crystal  space group  case  theory  remark  result  observed
BaMnP$_{2}$Se$_{8}$(10$\bar{1}$0)  P$\bar{3}$  15.8 Å thick layer  PBEsol+DMFT  -  largest screened d-shell local moment in the paramagnetic phase 3.558 μ_B; largest instantaneous d-shell magnetic moment 3.755 μ_B  -
BaMgAuGa$_{2}$ intermetallic  Imm2  (010) slab, 11.4 Å thick layer  MS-PBEl  -  mean density of states in a window of roughly ±0.2 eV centred on E$_{F}$ 0.603 states/eV per atom  -
cesium rubidium iodide (Cs$_{2}$RbI$_{3}$)  Immm  -  r2SCAN-L  -  hole eff. mass (directional harmonic avg.) 1.461 m_0  -
β-cristobalite-type GeO$_{2}$  I$\bar{4}$2d  -  HSE06 hybrid DFT  -  photon energy at which the absorption coefficient reaches 10 μm⁻¹ 6.588 eV; R at 589 nm 4.572 %; index of refraction at 589 nm 1.544; k at 589 nm 0.000  GeO2 (amorphous): refractive index 1.61 (at 587.1 nm)
Ge2ZrTiO6  R3m  Ga substituting for Ge (site 2 of 2), 1 in 6  HSE06 hybrid DFT  doubtful: two programs disagree under PBEsol  mean dopant-site bond length (CN = 3) 1.934 Å  -
YCoBN  P4/nmm  neutral yttrium monovacancy, 32-atom supercell  GGA-PBEsol  -  mean density of states in a window of roughly ±0.4 eV centred on E$_{F}$ 0.490 states/eV per atom  -
A15 V3Ir  Pm-3n  Pt substituting for V, 1 in 24  GGA-PBEsol  -  mean density of states in a window of roughly ±0.4 eV centred on E$_{F}$ 0.857 states/eV per atom  -
calcium zirconium oxide (CaZrO$_{3}$)  R3c  -  HSE06 hybrid DFT  -  calculated lowest direct bandgap 6.172 eV; hole eff. mass (directional harmonic avg.) 2.322 m_0  -